According to PET-MAD-S 1.6 (machine-learned potential), Al2TaNbO8 [Cm] (+1% uniaxial strain along [100]) has an energy relative to the unstrained structure of 0.689 meV atom⁻¹ and a uniaxial stress (tension positive) of 1.783 GPa. According to DFT-r2SCAN, GaIn2Sb3 [Imm2, orthorhombic] (+3.6% strain applied along the [100] axis) (remark: doubtful) has an energy relative to the unstrained structure of 7.973 meV atom⁻¹. According to PET-MAD-S 1.6 (machine-learned potential), willemite-II Si3N4 [I-43d] (+1.12% shear strain between [001] and [110]) has an energy relative to the unstrained structure of 0.791 meV atom⁻¹ and a shearing stress of 2.421 GPa. According to MACE-MPA-0 (machine-learned potential), BiSbO4 [Cmmm, orthorhombic] (+1.6% (001) biaxial strain) has an energy relative to the unstrained structure of 5.584 meV atom⁻¹ and a mean in-plane stress σ∥ (positive = tensile) of 3.739 GPa. At the SevenNet-0 (machine-learned potential) level, TiTaNi2Al4 [Pmm2] (+2.25% shear strain between [001] and [010]) (remark: doubtful: it relaxed to a cell whose proportions differ from the given one's by over 8%) shows an energy relative to the unstrained structure of 0.518 meV atom⁻¹ and a shearing stress of 0.514 GPa. At the PET-OMat-S (machine-learned potential) level, a nanosheet of ordered W0.5Mo0.5S2 (uniaxially strained in-plane by +3%, normal to a shortest lattice vector, remaining dimensions unchanged) shows an energy relative to the unstrained structure of 10.03 meV atom⁻¹ and a uniaxial stress (tension positive) of 3.571 N/m. According to PET-OMat-S (machine-learned potential), B27 TiSi (+1% strain applied along the [010] axis) has an energy relative to the unstrained structure of 0.954 meV atom⁻¹ and a uniaxial stress (tension positive) of 2.041 GPa. At the PET-OMat-S (machine-learned potential) level, In4GaPAs4 [R3m] (+2.4% uniaxial strain along [0001]) shows an energy relative to the unstrained structure of 4.625 meV atom⁻¹ and a uniaxial stress (tension positive) of 2.183 GPa.